DFT results

Crystal  Space group  Case  Method  Result
rhombohedral GaCr₂N  R3m  -  DFT (r2SCAN)  DOS within ~0.2 eV of EF 0.490 states/eV per atom; average vF 2.815 10⁵ m/s; spin polarization ratio near the Fermi energy 14.68 %
tetragonal Ti₅Si₄  P4₁2₁2  Hf substitutional on Ti (14-fold site), 1 out of 20  AM05  DOS within ~0.4 eV of EF 0.638 states/eV per atom